According to r2SCAN, strontium-doped HfO2, monoclinic P21/c polymorph, 6.25% cation-site substitution, 3.12% of O sites vacant as compensation (lattice-matched to the polar phase's (001) plane under +2% biaxial strain, own minimum-energy orientation, cation disorder from a single Hf30Sr2O62 SQS) (remark: not checked against measurements) has a shortest pseudocubic lattice parameter of 5.136 Å, an intermediate pseudocubic lattice constant of 5.166 Å and a longest pseudocubic lattice constant of 5.379 Å.
At the HSE06 level, tetragonal (P42/nmc) HfO2 with Tm on 12.5% of the cation sites and compensating vacancies on 3.12% of the O sites (stress-free, one quasi-random Hf28Tm4O62 cell) (remark: not checked against measurements; the tetragonal cell is distorted, and is tetragonal only on average; nearer to cubic than to tetragonal) shows a shortest pseudocubic lattice parameter of 5.108 Å, an intermediate pseudocubic lattice constant of 5.116 Å and a longest pseudocubic lattice constant of 5.130 Å.